formula; space group; system; method; lowest optical-branch frequency at the BZ center (negative for an imaginary mode) [cm^-1]
TiNbO4; I4_1/a, tetragonal; -; SevenNet-0 (machine-learned potential); 75.39
ZrSi5C6; P3m1, trigonal; with the lattice vectors of TiSi5C6; DFT (PBEsol); -41.33